With r2SCAN + T-matrix and Boltzmann transport, we obtain for Ca on the C site in beta-SiC (charge state +2, off-center Ca, free-carrier scattering neglected, defect concentration 1×10²⁰ cm⁻³, 300 K, RTA) (remark: this method missed its lab check on dopants that give free carriers; the defect's scattering is probably a little low; may not be converged in the phonon mesh) an upper cutoff frequency for 50% of the cumulative phonon thermal conductivity of 1.9 THz and a MFP below which phonons contribute 50% of the lattice thermal conductivity of 4200 nm.

Calculations on a Zn interstitial defect in zinc blende AlSb (1e20 neutral defects per cm³ at 300 K, in the relaxation time approximation) with r2SCAN + T-matrix and Boltzmann transport (remark: this method missed its lab check) yield an upper cutoff frequency for 50% of the cumulative phonon thermal conductivity of 1.5 THz and a MFP below which phonons contribute 50% of the lattice thermal conductivity of 170 nm.

With PBEsol (partly with r2SCAN force constants) + T-matrix and Boltzmann transport, we obtain for a Zn interstitial defect in BN (F-43m, #216) (1e20 neutral defects per cm³ at 300 K, in the relaxation time approximation) (remark: the same calculation in r2SCAN missed its lab check; from a small supercell, whose images affect the defect strongly) an upper cutoff frequency for 50% of the cumulative phonon thermal conductivity of 11 THz and a MFP below which phonons contribute 50% of the lattice thermal conductivity of 59 nm.

With HSE06 (partly with r2SCAN force constants) + T-matrix and Boltzmann transport, we obtain for As on Te's site in ZnTe (F-43m) (charge -1, no free-carrier scattering, 1e20 defects/cm³, 300 K, relaxation-time approximation) (remark: the same calculation in r2SCAN missed its lab check on dopants that give free carriers; the defect's scattering is probably a little low) an upper cutoff frequency for 50% of the cumulative phonon thermal conductivity of 0.94 THz and a MFP below which phonons contribute 50% of the lattice thermal conductivity of 450 nm.

Calculations on vanadium on the In site in zinc blende InAs (F-43m, #216) (charge state 0, 2 unpaired spins, defect concentration 1e20 cm⁻³, at 300 K in the relaxation time approximation) with PBEsol (partly with r2SCAN force constants) + T-matrix and Boltzmann transport (remark: the same calculation in r2SCAN missed its lab check; leaves out scattering by the defect's spin or reorientation; the host's gap nearly or wholly closes in this functional) yield an upper cutoff frequency for 50% of the cumulative phonon thermal conductivity of 0.93 THz and a MFP below which phonons contribute 50% of the lattice thermal conductivity of 340 nm.

Calculations on Pt on the Zn site in wurtzite ZnO (P63mc, #186) (BTE-RTA, T = 300 K, n_def = 1×10²⁰ cm⁻³, defect charge -1, spin moment 1 μB, off-site Pt, scattering by free carriers excluded) with r2SCAN + T-matrix and Boltzmann transport (remark: this method missed its lab check on dopants that give free carriers; the defect's scattering is probably a little low; leaves out scattering by the defect's spin or reorientation) yield an upper cutoff frequency for 50% of the cumulative phonon thermal conductivity of 2.9 THz and a MFP below which phonons contribute 50% of the lattice thermal conductivity of 22 nm.

With HSE06 (partly with r2SCAN force constants) + T-matrix and Boltzmann transport, we obtain for F on the Se site in zinc blende ZnSe (F-43m, #216) (charge state +1, off-center F, free-carrier scattering neglected, defect concentration 1×10²⁰ cm⁻³, 300 K, RTA) (remark: the same calculation in r2SCAN missed its lab check on dopants that give free carriers; the defect's scattering is probably a little low) an upper cutoff frequency for 50% of the cumulative phonon thermal conductivity of 1.2 THz and a MFP below which phonons contribute 50% of the lattice thermal conductivity of 56 nm.

Calculations on B on the P site in zinc blende AlP (F-43m, #216) (charge state 0, 2 unpaired spins, defect concentration 1e20 cm⁻³, at 300 K in the relaxation time approximation) with HSE06 (partly with r2SCAN force constants) + T-matrix and Boltzmann transport (remark: the same calculation in r2SCAN missed its lab check; leaves out scattering by the defect's spin or reorientation; rough, as its electronic state depends on the k-points; rough, as an atom is too loosely held to be harmonic) yield an upper cutoff frequency for 50% of the cumulative phonon thermal conductivity of 4.0 THz and a MFP below which phonons contribute 50% of the lattice thermal conductivity of 48 nm.

Calculations on a Li interstitial defect in cubic diamond (C) (charge state q = 0, spin S = 1/2, defect density 1×10²⁰ cm⁻³, relaxation time approximation at 300 K) with r2SCAN + T-matrix and Boltzmann transport (remark: this method missed its lab check; leaves out scattering by the defect's spin or reorientation) yield an upper cutoff frequency for 50% of the cumulative phonon thermal conductivity of 7.3 THz and a MFP below which phonons contribute 50% of the lattice thermal conductivity of 1300 nm.

With PBEsol (partly with r2SCAN force constants) + T-matrix and Boltzmann transport, we obtain for Pb on the Ga site in beta-Ga2O3 (C2/m, #12) (octahedrally coordinated Ga site, charge state +1, 1×10²⁰ defects per cm³, relaxation time approximation at 300 K, excluding scattering by free carriers) (remark: the same calculation in r2SCAN missed its lab check on dopants that give free carriers; the defect's scattering is probably a little low) an upper cutoff frequency for 50% of the cumulative phonon thermal conductivity of 2.0 THz and a MFP below which phonons contribute 50% of the lattice thermal conductivity of 46 nm.

With PBEsol (partly with r2SCAN force constants) + T-matrix and Boltzmann transport, we obtain for a H interstitial defect in zinc blende GaSb (q = -1, defect density 1×10²⁰ cm⁻³, RTA at 300 K, without phonon-carrier scattering) (remark: the same calculation in r2SCAN missed its lab check on dopants that give free carriers; the defect's scattering is probably a little low; from a small supercell, whose images affect the defect strongly; the host's gap nearly or wholly closes in this functional) an upper cutoff frequency for 50% of the cumulative phonon thermal conductivity of 0.93 THz and a MFP below which phonons contribute 50% of the lattice thermal conductivity of 380 nm.